{"compound": "rhombohedral F₆MnW", "space_group": "R3̄", "method": "r2SCAN+U and HSE06", "ε_inf": 2.34, "ε_0 − ε_∞": 3.76, "refractive index n": 1.53, "birefringence": 0.025, "sub-bandgap reflectance": 0.044, "α_e [Å³ per formula unit]": 8.47}
{"compound": "tetragonal Ag₂GaScSe₄", "space_group": "I4̄", "method": "HSE06", "ε_inf": 6.30, "refractive index n": 2.51, "birefringence": 0.010, "sub-bandgap reflectance": 0.185, "α_e [Å³ per formula unit]": 31.5}
{"compound": "SrCrSn(PO4)3", "space_group": "R-3", "method": "r2SCAN+U and HSE06", "ε_inf": 2.86, "ε_0 − ε_∞": 6.34, "refractive index n": 1.69, "birefringence": 0.026, "sub-bandgap reflectance": 0.066, "α_e [Å³ per formula unit]": 21.1}
{"compound": "monoclinic Ag₂In₂S₆Si", "space_group": "Cc", "method": "HSE06", "ε_inf": 5.48, "refractive index n": 2.34, "birefringence": 0.073, "sub-bandgap reflectance": 0.161, "α_e [Å³ per formula unit]": 36.4}
{"compound": "boron subarsenide (AsB₆)", "method": "HSE06", "ε_inf": 7.13, "refractive index n": 2.67, "birefringence": 0.030, "sub-bandgap reflectance": 0.207, "α_e [Å³ per formula unit]": 10.3}
{"compound": "C14H14CoN2O8", "space_group": "P-1", "method": "HSE06", "ε_inf": 3.23, "refractive index n": 1.80, "birefringence": 0.606, "sub-bandgap reflectance": 0.081, "α_e [Å³ per formula unit]": 34.6}
{"compound": "monoclinic Mg₃O₆W", "space_group": "P2₁/c", "method": "HSE06", "ε_inf": 3.91, "refractive index n": 1.98, "birefringence": 0.044, "sub-bandgap reflectance": 0.108, "α_e [Å³ per formula unit]": 12.0}
{"compound": "monoclinic O₇P₂V", "space_group": "C2/c", "method": "r2SCAN+U and HSE06", "ε_inf": 2.82, "ε_0 − ε_∞": 2.66, "refractive index n": 1.68, "birefringence": 0.053, "sub-bandgap reflectance": 0.064, "α_e [Å³ per formula unit]": 10.9}
{"compound": "CrTa2F12", "space_group": "P-1", "method": "r2SCAN+U+rVV10 and HSE06", "ε_inf": 2.26, "ε_0 − ε_∞": 3.09, "refractive index n": 1.50, "birefringence": 0.006, "sub-bandgap reflectance": 0.040, "α_e [Å³ per formula unit]": 14.3}
{"compound": "cubic Cl₃CsPb", "space_group": "Pm3̄m", "method": "r2SCAN and r2SCAN+rVV10", "ε_inf": 3.63, "refractive index n": 1.90, "birefringence": 0.000, "sub-bandgap reflectance": 0.097, "α_e [Å³ per formula unit]": 19.9, "highest polar LO phonon frequency [1/cm]": 241}
{"compound": "trigonal C₂PdRb₂", "space_group": "P3̄m1", "method": "HSE06", "ε_inf": 4.17, "refractive index n": 2.04, "birefringence": 0.620, "sub-bandgap reflectance": 0.117, "α_e [Å³ per formula unit]": 16.2}
{"compound": "LiGdO2", "space_group": "Pnma", "method": "HSE06", "ε_inf": 3.52, "refractive index n": 1.87, "birefringence": 0.112, "sub-bandgap reflectance": 0.093, "α_e [Å³ per formula unit]": 5.63}
{"compound": "hexagonal Cl₉Mo₂Rb₃", "space_group": "P6₃/mmc", "method": "r2SCAN+U+rVV10 and HSE06", "ε_inf": 3.03, "ε_0 − ε_∞": 2.97, "refractive index n": 1.74, "birefringence": 0.092, "sub-bandgap reflectance": 0.073, "α_e [Å³ per formula unit]": 36.8}
{"compound": "cubic CrF₆H₈N₂Na", "space_group": "Fm3̄m", "method": "HSE06", "ε_inf": 2.12, "refractive index n": 1.46, "birefringence": 0.000, "sub-bandgap reflectance": 0.034, "α_e [Å³ per formula unit]": 9.87}
{"compound": "rhombohedral KO₃Pd₂", "space_group": "R3̄m", "method": "HSE06", "ε_inf": 4.65, "refractive index n": 2.16, "birefringence": 0.755, "sub-bandgap reflectance": 0.134, "α_e [Å³ per formula unit]": 13.1}
{"compound": "monoclinic HfLa₂MgO₆", "space_group": "P2₁/c", "method": "HSE06", "ε_inf": 4.09, "refractive index n": 2.02, "birefringence": 0.039, "sub-bandgap reflectance": 0.115, "α_e [Å³ per formula unit]": 15.9}
{"compound": "BaYCo4O7", "space_group": "Cmc21", "method": "HSE06", "ε_inf": 4.36, "refractive index n": 2.09, "birefringence": 0.050, "sub-bandgap reflectance": 0.124, "α_e [Å³ per formula unit]": 22.5}
{"compound": "KHSeO3", "space_group": "P-1", "method": "r2SCAN", "ε_inf": 2.71, "ε_0 − ε_∞": 3.69, "refractive index n": 1.65, "birefringence": 0.071, "sub-bandgap reflectance": 0.060, "α_e [Å³ per formula unit]": 7.42}
{"compound": "tetragonal BeMgP₄Sn₂", "space_group": "I4̄", "method": "HSE06", "ε_inf": 8.76, "refractive index n": 2.96, "birefringence": 0.014, "sub-bandgap reflectance": 0.245, "α_e [Å³ per formula unit]": 30.8}
{"compound": "rhombohedral NiO₁₃Te₆", "space_group": "R3̄", "method": "r2SCAN+U and HSE06", "ε_inf": 4.71, "ε_0 − ε_∞": 18.0, "refractive index n": 2.17, "birefringence": 0.116, "sub-bandgap reflectance": 0.136, "α_e [Å³ per formula unit]": 37.6}
{"compound": "hexagonal BaCeN₂", "space_group": "P6₃/mmc", "method": "HSE06", "ε_inf": 7.96, "refractive index n": 2.82, "birefringence": 0.047, "sub-bandgap reflectance": 0.227, "α_e [Å³ per formula unit]": 12.3}
{"compound": "MnSc2CrO6", "space_group": "P21/c", "method": "r2SCAN+U and HSE06", "ε_inf": 4.89, "ε_0 − ε_∞": 12.3, "refractive index n": 2.21, "birefringence": 0.165, "sub-bandgap reflectance": 0.142, "α_e [Å³ per formula unit]": 13.9}
{"compound": "Y2SnS4", "space_group": "C2/m", "method": "r2SCAN and r2SCAN+rVV10", "ε_inf": 7.20, "ε_0 − ε_∞": 35.4, "refractive index n": 2.68, "birefringence": 0.262, "sub-bandgap reflectance": 0.209, "α_e [Å³ per formula unit]": 29.4}
{"compound": "monoclinic HoLiO₂", "space_group": "P2₁/c", "method": "HSE06", "ε_inf": 3.31, "refractive index n": 1.82, "birefringence": 0.026, "sub-bandgap reflectance": 0.084, "α_e [Å³ per formula unit]": 5.27}